Calculated properties

AgPdSn [Imm2, #44]
functional: PBEsol
lowest zone-center optical phonon frequency (negative if imaginary): 111.1 1/cm

HfTi4ZrN6 [P4/mmm, #123]
functional: PBEsol
bulk modulus B0: 279 GPa